DFT results

mBJ predicts that Ti2N2O (Cmc21) (strained +1.2% in shear between [100] and [001]) has a calculated energy gap of 2.70 eV.
GGA-PBE predicts that CdSnSi2O7 (C2) has a calculated energy gap of 2.61 eV.
HSE06 hybrid DFT gives Pb2BiTaO6 (Pmm2) a calculated energy gap of 2.25 eV.
HSE06@PBE gives a sheet of InGaS2 a calculated energy gap of 2.94 eV.